Calculated properties

formula, space group, system, functional, formation energy [eV]
BaAg2F8, I422, "neutral Ag vacancy, 33-atom cell, from the pure elements", r2SCAN, 7.08
ordered Cd0.25Hg0.75Te, "P-4m2, tetragonal", "neutral tellurium vacancy defect (next to 4 Hg), pure-element reservoirs, 32-atom supercell", r2SCAN, 1.81